Calculated properties

[optB86b-vdW] rhombohedral Ge2Si3C2 (No. 160): density of states within about 0.4 eV of the Fermi level = 0.146 states/eV per atom
[DFT-PBEsol] orthorhombic In4NSb3 (No. 25): density of states within about 0.4 eV of the Fermi level = 0.199 states/eV per atom, highest zone-centre vibration of the computed cell = 464.8 cm⁻¹